Simulation summary

formula & case & method & remark & result \\
\hline
reaction 2 Rh(Me-amd)(CO)2(g) + 9 AlH3(N(CH3)3)(g) → Rh2Al9(s) + 2 CH3NC(CH3)NCH2(g) + 9 N(CH3)3(g) + 4 CO(g) + 29/2 H2(g) & Me-amd: N,N'-dimethylacetamidinate & CCSD(T) with measured sublimation enthalpies and rev-vdW-DF2's formation energy of the solid & - & reaction enthalpy at 298 K -1.36 eV \\
initially bare bixbyite Y2O3(111), after adsorbing 3.1 HCl per nm² & removal of one surface atom as H2O(g), 1.94 nm² cell & r²SCAN+rVV10 & not checked against measurements; a rebuilt layer, which a real surface needn't reach; an upper bound & removal energy (at the easiest site found, with any ligands taken from the surface) 2.04 eV \\